First-principles data

HSE06 on r2SCAN+rVV10 geometries predicts that an NbOI2-type monolayer of NbOBr2 (uniform polarization reversal at fixed lattice) (remark: not checked against measurements; not at this method's own saddle) has a switching barrier of 35.95 meV per 8-atom cell.
r²SCAN gives the NbOI2-type phase of monolayer NbOI2 (fixed-cell homogeneous polarization reversal path at a biaxial strain of +2%) (remark: not checked against measurements) a switching barrier of 96.34 meV per 8-atom cell.